DFT results

Task: estimate the PBEsol result for the Rh/Rh via interface, fcc (001) on both sides, with 6.9 F atoms/nm² at the interface (stack given from the bottom upwards, close-packed rows aligned) (remark: the same calculation in r2SCAN missed its lab check; an idealized interface).
Answer: work of separation (at the weakest cut) 2.79 J/m²